DFT results

PBE+D3 run on orthorhombic LiN3Si2(110) surface (Cmc21, no. 36), 13.7 Å slab finished: IP = 5.51 eV
DFT-PBEsol run on GaS, As at the S position in a sheet, substituted fraction x = 1/18 (remark: doubtful) finished: net magnetic moment of the simulation cell (spin only) = 1 Bohr magnetons
DFT (LDA) run on trigonal Pb3S2Se (P-3m1, no. 164), As at the Se position, substituted fraction x = 1/4 finished: a-axis length = 4.152 angstrom, average distance from the dopant site to its 6 nearest neighbors = 2.935 angstrom
r2SCAN+SOC run on PTaC2 (R3m), (11-20) surface, 6.1 Å film finished: IP = 4.05 eV
DFT-PBEsol run on Ti3Cr2MoN6 (P-6) finished: density = 6.135 g cm⁻³, mean nearest-neighbour (NN) spacing = 1.973 angstrom, a-axis length = 4.959 angstrom, c = 5.434 angstrom, average bond length from Mo to its 6 closest atoms = 2.043 angstrom, average bond length from Cr to its 6 closest atoms = 2.047 angstrom
rev-vdW-DF2 run on HfTaTe4 (P2/m) (remark: without LO-TO splitting) finished: ω_max(Γ) = 191 1/cm
PBE+D3(BJ) run on rock-salt BaSe, neutral Se vacancy, Ba-rich case, periodic cell with 32 atoms (remark: doubtful: it includes the strain energy of another functional's geometry) finished: defect formation energy = 0.46 eV
DFT-PBEsol run on PdS2Se4Ta2, freestanding sheet (remark: doubtful) finished: work function Φ = 5.44 eV